| compound | symmetry | case | theory | remark | relaxed work of separation W_sep (both surfaces combined) [J m-2] |
|---|---|---|---|---|---|
| copper | #225 | cleavage along a (111) plane doped with Ru at Cu sites, Ru areal density 18.09 nm⁻², i.e. 1 per 2D primitive cell, uncharged cell, interlayer spacing 2.06 Å at the cut | r2SCAN meta-GGA | not checked against measurements | 3.66 |